1. α-cristobalite SiO2(101) with 4.9 single silanols per nm², C atom (in C9H22O4V; bonded to 3 H and C; one of 6 alike) of the adsorbed product of the step O-H* + VO(OiPr)3 → O-V(OH)(OiPr)3*, coverage 0.61 per nm²: r2SCAN ΔSCF on r2SCAN+rVV10 geometries (remark: not checked against measurements; the product may have lower forms) core-level C 1s binding-energy shift (relative to C bonded to 3 H and C in gaseous VO(OiPr)3) 0.04 eV, initial-state part of the C 1s shift (relative to C bonded to 3 H and C in gaseous VO(OiPr)3) 0.59 eV, final-state (screening) part of the C 1s shift (relative to C bonded to 3 H and C in gaseous VO(OiPr)3) -0.55 eV